| compound | space group | system | theory | remark | ω_max(Γ) [1/cm] |
|---|---|---|---|---|---|
| Bi2O2Se | I4/mmm | +3% shear strain between [001] and [110] | PBEsol | without LO-TO splitting | 432 |